DFT results

the gas-phase protolysis Cu(dmap)2 + HCOOH → Cu(HCOO)(dmap) + Hdmap (Hdmap: 1-dimethylamino-2-propanol, dmap: 1-dimethylamino-2-propoxide) was studied in ωB97X-D3(BJ), where its r_Cu–O (new bond in product 1) equals 2.01 angstrom, its MBO(Cu–O) for the new bond in the first product equals 0.99, its Hirshfeld stockholder charge on the first product's copper atom equals 0.62 e, its new H–O bond length in the second product equals 0.97 angstrom and its Mayer bond order (MBO) of the newly formed H–O bond in the second product equals 0.96.